DFT results

compound  space group  theory  result
sodium lithium neptunium oxide Na3LiNpO5  Cm  PBEsol  avg. distance from Na to its 6 NNs 2.401 Å; avg. distance from Li to its 6 NNs 2.328 Å
NaLi2BiO4  Fmmm  r²SCAN  avg. distance from Na to its 6 NNs 2.266 Å